DFT results

| Formula | Symmetry | Case | Theory | Remark | E_f [eV atom⁻¹] | experimental value |
|---|---|---|---|---|---|---|
| Mn2Li3NaBr4Cl4 | No. 6 | - | r2SCAN | - | -1.76 | - |
| Fe2Sc3Mg | No. 123 | - | PBEsol | - | -0.12 | - |
| PdCoPt6Fe8 | No. 2 | - | r2SCAN | - | -0.28 | - |
| β-ZrSi | No. 63 | - | AM05 | doubtful: it includes the strain energy of another functional's geometry | -1.07 | ZrSi (phase not stated): formation enthalpy = -149.5 kJ/mol |
| Ag3K3As2 | No. 166 | - | PET-OMat-S (machine-learned potential) | - | -0.36 | - |
| Ni2PtCo3Mn2 | No. 65 | - | PBEsol | - | -0.03 | - |
| Zr5Zn | P4/mmm | - | HSE06 | - | -0.05 | - |
| BaPt2Cu2Au | Cccm | - | PBEsol | - | -0.32 | - |
| InAlSrGe2O8 | No. 143 | - | PBEsol | - | -2.12 | - |
| Y2Pd2Cu3 | C2/m | - | LDA | doubtful: it includes the strain energy of another functional's geometry | -0.46 | - |
| GaFrS2 | No. 15 | - | PET-MAD-S 1.6+D3(BJ) (machine-learned potential) | - | -1.28 | - |
| Zr2Sn2S7Se | Pm | sheet, 1 layer | PET-MAD-S 1.6+D3(BJ) (machine-learned potential) | - | -1.11 | - |